Simulation summary

At the r2SCAN+rVV10 level, a single V atom adsorbed on Ta(110) (remark: this method missed its lab check on metal adatoms) shows an adatom adsorption energy, E_ads = E(slab+atom) − E(slab) − E(atom) of -4.447 eV.